Im-3m W(110) on a Pna2_1 MgGeN2(010) substrate by r²SCAN+rVV10 with HSE06 band edges (remark: this method failed a lab check: a barrier's change between two metals on one substrate) → n-SBH 1.38 eV, p-SBH 2.78 eV
Cu13Ag7 (space group P1) by r2SCAN meta-GGA → elastic shear modulus 33 GPa, elastic modulus 91 GPa
film of Fd-3m LiGa(110) on R3m GeTe(11-20) by r²SCAN+rVV10 → minimum distance across the interface d_min 2.66 Å, interface dipole (ID) -0.122 eV
β-Al0.25In0.25Ga1.5O3–β-(Al0.125Ga0.875)2O3 heterointerface, (001) orientation, at the in-plane lattice constant of β-Al0.25In0.25Ga1.5O3 by a dielectric-dependent hybrid+SOC (remark: this method failed a lab check: barrier for holes) → VBO (first layer − the second layer) -0.0298 eV
Pm-3m ScPt3(100) on Cmc21 Bi2GeO5(100), fit 2 by r²SCAN+rVV10 with HSE06 band edges (remark: this method failed a lab check: a barrier's change between two metals on one substrate) → n-SBH 0.948 eV, p-SBH 2.58 eV
KSbO3/KNbO3 on SrTiO3(001) by a dielectric-dependent hybrid+SOC → VBO (first layer − the second layer) -0.371 eV, calculated Eg(first layer) 1.44 eV, calculated Eg(second layer) 2.98 eV
film of Pnma BaCu2Se2(001) on Pnma YF3(010) by r²SCAN+rVV10 → work per unit area to separate the interface into two free surfaces 0.454 J/m2, minimum distance across the interface d_min 2.64 Å, interface dipole (ID) -0.581 eV
film of R-3m Sb2Te3(0001) on Pnma GeS(100) by r²SCAN+rVV10 → work per unit area to separate the interface into two free surfaces 0.327 J/m2, minimum distance across the interface d_min 3.63 Å, interface dipole (ID) -0.0257 eV
P-4m2 CdZnTe2(100) [zincblende (110)] on Pmn21 Cu2MgSiS4(010) by r²SCAN+rVV10 → work per unit area to separate the interface into two free surfaces 0.486 J/m2, minimum distance across the interface d_min 2.64 Å, interface dipole (ID) 0.0298 eV
Fm-3m TiN(100) on a R-3c NaNO3(11-20) substrate by r²SCAN+rVV10 with HSE06 band edges (remark: this method failed a lab check: a barrier's change between two metals on one substrate) → n-SBH 0.703 eV, p-SBH 4.43 eV
Cmce KO(110) on I-42d CuGaS2(101) by r²SCAN+rVV10 → work per unit area to separate the interface into two free surfaces 0.925 J/m2, minimum distance across the interface d_min 1.87 Å, interface dipole (ID) -2.64 eV
NaUN2 (space group R-3m) by r2SCAN meta-GGA → E_f -1.27 eV per atom
ilmenite-type CuVO3 (space group R-3) by r2SCAN meta-GGA → adhesion work on the Pd(001) surface (r2SCAN meta-GGA) 1.02 J/m2
film of Pm-3m CsPbBr3(110) on P6_3/mmc WSe2(0001) by r²SCAN+rVV10 → work per unit area to separate the interface into two free surfaces 0.180 J/m2, minimum distance across the interface d_min 3.42 Å, interface dipole (ID) 0.129 eV
film of P4/nmm PbClF(001) on P-43m Cu3TaSe4(100) by r²SCAN+rVV10 → minimum distance across the interface d_min 2.36 Å
film of P4/mmm TaRu(101) on F-43m InSb(100) by r²SCAN+rVV10 → minimum distance across the interface d_min 2.61 Å, interface dipole (ID) 0.327 eV